First-principles data

ωB97X-D3(BJ) predicts that the gas-phase pre-insertion complex of RhCl₃ and SiF₂ leading to Rh(SiClF₂)Cl₂ (S = 0) has a Rh–Cl distance (bond broken in the reaction) of 2.20 Å, a Mayer bond order of the reaction's scissile Rh–Cl bond of 0.93, a Rh–Si distance (bond formed in the reaction) of 3.19 Å, a Rh-Si MBO (bond formed on reaction) of 0.05, a Si–Cl distance (bond formed in the reaction) of 2.63 Å and a Si-Cl MBO (bond formed on reaction) of 0.35.